Task: estimate the r2SCAN+SOC result for BCLa (I4mm, No. 107) (remark: doubtful: it includes the strain energy of another functional's geometry).
Answer: formation energy referenced to the I4/mmm phases of LaC2 and LaB2 -39.25 meV per atom

Q: What does r2SCAN+SOC give for B3CLa2 (Amm2, No. 38) (remark: doubtful: it includes the strain energy of another functional's geometry)?
A: The formation energy referenced to the I4/mmm phases of LaC2 and LaB2 is -38.07 meV per atom.